Computed values

TiVO4 [Pca21], Fe substituting for V, 1 in 8 by r²SCAN -> net magnetic moment of the simulation cell (spin only) 11 Bohr magnetons, largest atomic spin magnetic moment 3.989 Bohr magnetons
thortveitite (Sc2Si2O7), Se incorporated on the Sc sublattice, site fraction 1/8 by PBEsol+U -> net magnetic moment of the simulation cell (spin only) 0.999 Bohr magnetons, largest atomic spin magnetic moment 0.482 Bohr magnetons
3R β-CuCNS [R3m], Sb incorporated on the C sublattice, site fraction 1/8 by r²SCAN -> net magnetic moment of the simulation cell (spin only) 1 Bohr magnetons, largest atomic spin magnetic moment 0.516 Bohr magnetons
chalcopyrite CdGeP2 [I-42d], Si incorporated on the P sublattice, site fraction 1/16 by GGA-PBEsol (remark: doubtful) -> net magnetic moment of the simulation cell (spin only) 0.403 Bohr magnetons, largest atomic spin magnetic moment 0.082 Bohr magnetons
Ba2Fe2OS2F2 [I4/mmm], neutral S vacancy defect, 36-atom simulation cell by HISS -> net magnetic moment of the simulation cell (spin only) 30 Bohr magnetons, largest atomic spin magnetic moment 3.459 Bohr magnetons
Ga8As5Sb3 [Pmm2], neutral As-on-Ga antisite (site 1 of 6), 32-atom simulation cell by r²SCAN+rVV10 -> net magnetic moment of the simulation cell (spin only) 0.072 Bohr magnetons, largest atomic spin magnetic moment 0.011 Bohr magnetons
Ga3AlAs4 [Pmm2], neutral Al-on-As antisite (next to 2 Al and 2 Ga), 32-atom simulation cell by rVV10 (remark: doubtful: the moment doesn't fit the electron count, so bands are partly filled on this k-mesh) -> net magnetic moment of the simulation cell (spin only) 0.886 Bohr magnetons, largest atomic spin magnetic moment 0.067 Bohr magnetons
Cs2SnCl4Br2 [I4/mmm], Te incorporated on the Cl sublattice, site fraction 1/16 by GGA-PBEsol -> net magnetic moment of the simulation cell (spin only) 1 Bohr magnetons, largest atomic spin magnetic moment 0.476 Bohr magnetons
Mg2HgSe3 [Cc], Tl substituting for Hg, 1 in 6 by r²SCAN (remark: doubtful: the moment doesn't fit the electron count, so bands are partly filled on this k-mesh) -> net magnetic moment of the simulation cell (spin only) 0.750 Bohr magnetons, largest atomic spin magnetic moment 0.155 Bohr magnetons
KMgCl3 [P4/mbm], neutral Cl vacancy defect (2-fold site), 40-atom simulation cell by LDA (remark: doubtful: a missing or small moment may come from starting with too little spin, or none) -> net magnetic moment of the simulation cell (spin only) 0.000 Bohr magnetons, largest atomic spin magnetic moment 0.000 Bohr magnetons
Rb2GeAs2 [Ibam], neutral As vacancy defect, 30-atom simulation cell by r²SCAN+D3(BJ) -> net magnetic moment of the simulation cell (spin only) 1 Bohr magnetons, largest atomic spin magnetic moment 0.170 Bohr magnetons
VB2F8 [C2/m], neutral Li in an interstitial position, 33-atom simulation cell by r²SCAN+rVV10 -> net magnetic moment of the simulation cell (spin only) 10 Bohr magnetons, largest atomic spin magnetic moment 2.733 Bohr magnetons
InGa2Al4N7 [R3m], neutral Ga vacancy (site 1 of 2), 42-atom cell by GGA-PBEsol -> net magnetic moment of the simulation cell (spin only) 2.999 Bohr magnetons, largest atomic spin magnetic moment 0.553 Bohr magnetons
Ba2LaTaO6 [C2/m], Sr incorporated on the La sublattice, site fraction 1/4 by RS-DDH -> net magnetic moment of the simulation cell (spin only) 1 Bohr magnetons, largest atomic spin magnetic moment 0.117 Bohr magnetons
MgIn2GeO6 [R3], neutral In vacancy defect (site 2 of 2), 40-atom simulation cell by r²SCAN+D3(BJ)-ATM -> net magnetic moment of the simulation cell (spin only) 3 Bohr magnetons, largest atomic spin magnetic moment 0.653 Bohr magnetons
Ca2Al2Se5 [P-3m1], P incorporated on the Se sublattice (6-fold site), site fraction 1/20 by LDA (remark: doubtful: the moment doesn't fit the electron count, so bands are partly filled on this k-mesh) -> net magnetic moment of the simulation cell (spin only) 0.555 Bohr magnetons, largest atomic spin magnetic moment 0.261 Bohr magnetons